DFT results

With DFT-r2SCAN, we obtain for a defect pair of the H interstitial and Ge substituting for Ga in hexagonal gallium nitride a binding energy of the complex for (Ge_Ga-H_i)^{••} formed from Ge_Ga^{•} + H_i^{•} (positive = bound) of -0.44 eV and a binding energy of the complex for (Ge_Ga-H_i)^{×} formed from Ge_Ga^{•} + H_i′ (positive = bound) of 0.71 eV.

With DFT-HSE06, we obtain for a defect pair of the H interstitial and a Zr vacancy in monoclinic zirconia (space group P21/c, #14) (remark: the host may rearrange around v_Zr–H_i(0); the host may rearrange around v_Zr(0); v_Zr can rearrange into a lower defect) a binding energy of the complex for neutral defects (positive = bound) of 4.61 eV.

Calculations on Mg on Hf's site next to a vacancy of O in HfZrO4 (space group Pc) (an ordered alloy) with DFT-r2SCAN (remark: the host may rearrange around Mg_Hf–v_O(+2); a lower state of Mg_Hf–v_O(+2) may be missing; the host may rearrange around Mg_Hf(0)) yield a binding energy of the complex for (Mg_Hf-V_O)^{••} formed from Mg_Hf^{×} + V_O^{••} (positive = bound) of 1.37 eV.

Calculations on a defect pair of B substituting for Si and B substituting for Si in low quartz (silica) with DFT-HSE06 (remark: the host may rearrange around B_Si–B_Si(0)) yield a binding energy of the complex for (B_Si-B_Si)^{×} formed from B_Si^{×} + B_Si^{×} (positive = bound) of 2.01 eV.

With PBE0, we obtain for Lu on Hf's site next to Sn on Hf's site in monoclinic HfO2 (space group P21/c) a binding energy of the complex for (Lu_Hf-Sn_Hf)^{•} formed from Lu_Hf^{•} + Sn_Hf^{×} (positive = bound) of 0.17 eV, a binding energy of the complex for (Lu_Hf-Sn_Hf)^{×} formed from Lu_Hf^{×} + Sn_Hf^{×} (positive = bound) of 0.14 eV, a binding energy of the complex for (Lu_Hf-Sn_Hf)′ formed from Lu_Hf′ + Sn_Hf^{×} (positive = bound) of 0.06 eV and a binding energy of the complex for (Lu_Hf-Sn_Hf)′′′ formed from Lu_Hf′ + Sn_Hf′′ (positive = bound) of -0.34 eV.

Calculations on Sn on Ga's site next to a vacancy of In in InGaZnO4 (space group P2/m) (an ordered alloy) with DFT-HSE06 (remark: Sn_Ga–v_In(-2) can rearrange into a lower defect; Sn_Ga–v_In can rearrange into a lower defect) yield a binding energy of the complex for (Sn_Ga-V_In)′′ formed from Sn_Ga^{•} + V_In′′′ (positive = bound) of 0.94 eV.

Calculations on a defect pair of substitutional B and substitutional Al in carbon (space group Fd-3m, #227) with DFT-HSE06 yield a binding energy of the complex for p-type limit, E_F = E_v (positive = bound) of 2.32 eV, a binding energy of the complex for E_F = E_v + E_g/2 (positive = bound) of -1.64 eV, a binding energy of the complex for n-type limit, E_F = E_c (positive = bound) of -3.09 eV and a binding energy of the complex for neutral defects (positive = bound) of 2.36 eV.

Calculations on Al on Ge's site next to a vacancy of O in rutile GeO2 (space group P42/mnm) with DFT-HSE06 yield a binding energy of the complex for p-type limit, E_F = E_v (positive = bound) of 0.64 eV, a binding energy of the complex for E_F = E_v + E_g/2 (positive = bound) of 0.88 eV, a binding energy of the complex for n-type limit, E_F = E_c (positive = bound) of 0.24 eV and a binding energy of the complex for neutral defects (positive = bound) of 2.75 eV.